First-principles data

r2SCAN-D4//ωB97X-D3(BJ) run on dissociative electron ionisation of isolated As(SH)2 (products: As(SH), SH⁺, 2 e⁻) (remark: not checked against measurements) finished: thermochemical threshold energy at 0 K = 12.93 eV
CCSD(T)//ωB97X-D3(BJ) run on gas-phase dissociative electron attachment e⁻ + GeH2Me2 → GeH2Me + CH3⁻ (remark: not checked against measurements) finished: thermochemical threshold energy at 0 K = 3.33 eV